T′-La2CuO4 [I4/mmm], on the lattice of La2PdO4 | PBE (remark: doubtful) | density of states within about 0.2 eV of the Fermi level: 0.182 states/eV per atom